Calculated properties

DFT-PBEsol predicts that Cs₄MnAs₂Cl₁₂ (R3̄m) (remark: doubtful) has a me* of 0.53 m0. DFT-PBE gives HfZr₃O₈ (I4̄2m) (-1.6% biaxial strain parallel to (110)) a me* of 0.82 m0. DFT-PBE gives titanium orthosilicate (Cmmm) a me* of 0.83 m0. LAK predicts that CuInW₂O₈ (P2) has a me* of 2.23 m0. DFT-PBEsol gives SrPbZr₂O₆ (Pmm2) (+0.8% biaxial strain parallel to (010)) (remark: doubtful) a me* of 1.29 m0. PBE+D3 gives SiO2 (P6222) a me* of 0.53 m0. When SiO2 (amorphous) is measured, the electron mass is 0.5 m_e (film, tunnelling effective mass, thermally grown thin oxide, Fowler-Nordheim tunnelling). DFT-PBE predicts that cubic perovskite barium titanate has a me* of 0.60 m0. In the lab, BaTiO3 (P4mm) shows an electron mass of 6.5 m_e. DFT (LDA) gives Sr₂TiMnO₆ (Fm3̄m) (remark: doubtful) a me* of 0.50 m0. SCAN predicts that SnGeSTe (R3m) ([11̄00], [0001] shear strain component = +3.38%) has a me* of 0.16 m0. GFN1-xTB (tight binding) predicts that AlB3N3P (Pmm2) (at 4.5 GPa) has a me* of 0.52 m0. DFT-PBEsol gives LuYAl₂O₆ (P4/mmm) a me* of 0.45 m0. WC gives K₂PbGeO₄ (C2) a me* of 1.37 m0. PBE+D3(BJ) predicts that Ga₂SeS (P6̄m2) has a me* of 0.16 m0. rSCAN gives ScAl₃O₆ (R3) (-1.5% biaxial strain parallel to (0001)) a me* of 2.60 m0. DFT-PBE predicts that cadmium pyrovanadate (C2/m) (ε_biax = -3.6% in the (001) plane, all other strains zero) has a me* of 1.53 m0. DFT-PBE gives In₆MoO₁₂ (R3̄) a me* of 0.26 m0. DFT (r2SCAN) predicts that alumina (Pna2₁) (+2.4% biaxial strain parallel to (010)) has a me* of 0.38 m0. DFT-PBE predicts that orthorhombic LaScO3 (Pnma) (-2% biaxial strain in the (001) plane) has a me* of 1.13 m0. LAK gives Sn2HfTiO6 (Amm2) (+2.4% uniaxial strain along [001], other dimensions held) (remark: doubtful) a me* of 1.37 m0. DFT-PBE gives InGa₂YN₄ (P4̄2m) a me* of 0.16 m0. DFT-PBE predicts that defect chalcopyrite mercury gallium selenide (+0.75% axial strain in the [001] direction) has a me* of 0.11 m0. r2SCAN+rVV10 gives Sn₅MgO₆ (P4mm) a me* of 0.37 m0. DFT (LDA) gives In₃AlN₄ (C2/m) (remark: doubtful) a me* of 0.26 m0. PBE+D3(BJ) gives selenium disulfide (C2) (remark: doubtful) a me* of 0.84 m0.